Simulation summary

rhombohedral PdNiCu2 (R-3m) was studied in PBEsol+DMFT, where its calculated band gap equals 0.00 eV.
Within HSEsol, YInGaN3 (P21) is found to have a calculated smallest direct gap of 2.748 eV.
Within MACE-MPA-0 (machine-learned potential), hexagonal V2WB6 (P6/mmm) is found to have a shear modulus (Hill average) of 232.2 GPa, a Young's modulus (Hill average) of 560.4 GPa, an elastic constant C11 of 679.7 GPa, an elastic constant C12 of 146.0 GPa, an elastic constant C13 of 182.0 GPa and an elastic constant C33 of 502.9 GPa.
Within r2SCAN meta-GGA, VIrGa (P-62m) is found to have a calculated band gap of 0.00 eV.